Computed values

Formula & Symmetry & System & Functional & Intrinsic resistivity at 300 K [μΩ-cm] \\
\hline
HfTiMoPd & P4mm, No. 99 & - & DFT (r2SCAN) & 19.2 \\
TiCu2Al & F-43m & - & DFT (PBEsol) & 30.7 \\
LaNi$_{2}$As$_{2}$ & P-3m1, No. 164 & in the SrNi$_{2}$As$_{2}$ lattice & DFT (r2SCAN) & 24.4 \\
LaRuSn$_{3}$ & I4mm, No. 107 & - & DFT (PBEsol) & 26.8 \\
SrY$_{2}$Al$_{9}$ & R-3m, No. 166 & in the LaY$_{2}$Al$_{9}$ lattice & DFT (r2SCAN) & 28.6 \\
Sr$_{2}$ZnAl$_{6}$ & C2/m, No. 12 & - & DFT (r2SCAN) & 23.0 \\
MgPtPdAu & Pmmm, No. 47 & - & DFT (r2SCAN) & 7.2 \\
BaCuAl2 & R-3m & on the lattice of BaPtAl2 & DFT (PBEsol) & 36.2 \\
BaZnSi$_{3}$ & I-4m2, No. 119 & - & DFT (r2SCAN) & 47.4 \\
TaTiRu3Co3 & P4mm & - & DFT (r2SCAN) & 41.3 \\
TaWIr$_{6}$ & P-6m2, No. 187 & - & DFT (PBEsol) & 13.5 \\
L12 Al$_{3}$Y & Pm-3m, No. 221 & - & DFT (r2SCAN) & 8.1 \\